Task: estimate the HSE06 result for Pt6CuAgZn (Fmm2).
Answer: average volume per atom 14.9 A^3/atom

Q: What does PBEsol give for Cr2Cu2SbS6 (C2/m, monoclinic)?
A: The average volume per atom is 20.7 A^3/atom.

Task: estimate the LDA result for Ti3Au3Zn3AlGa2 (P-1, triclinic).
Answer: average volume per atom 14.9 A^3/atom

Task: estimate the MS0 result for MgAgO2 (Cmmm, orthorhombic).
Answer: average volume per atom 11.8 A^3/atom

Task: estimate the r2SCAN result for La4PSe3 (I4/mmm).
Answer: average volume per atom 28.3 A^3/atom

Task: estimate the PET-OMat-S (machine-learned potential) result for PtCo3Rh2Al6 (Amm2).
Answer: average volume per atom 12.8 A^3/atom

Q: What does PBEsol give for TiNbGe (I4/mmm, tetragonal)?
A: The average volume per atom is 16.5 A^3/atom.

Task: estimate the r2SCAN result for B5P2AsSb2 (P1, triclinic).
Answer: average volume per atom 14.4 A^3/atom

Task: estimate the r2SCAN result for CoAuCu4Sn6 (P-3m1).
Answer: average volume per atom 18.9 A^3/atom

Task: estimate the EAM (force field) result for AuAg3 (Cmcm, orthorhombic).
Answer: average volume per atom 17.0 A^3/atom

Task: estimate the PET-OMAD-S (machine-learned potential) result for InGa3Al2N6 (C2, monoclinic).
Answer: average volume per atom 11.7 A^3/atom

Task: estimate the r2SCAN result for Cs2KRbCa4Bi4 (I4mm).
Answer: average volume per atom 44.0 A^3/atom